With AM05, we obtain for the strontium zinc silicide SrZn<sub>4</sub>Si<sub>3</sub> in P4/mmm, no. 123 a DOS within ~0.2 eV of E<sub>F</sub> of 0.232 states/eV per atom.

With DFT-PBEsol, we obtain for Cd<sub>2</sub>Zn<sub>3</sub>S<sub>4</sub>Se in I-4m2, no. 119 (remark: doubtful) a low-frequency dielectric constant of 10.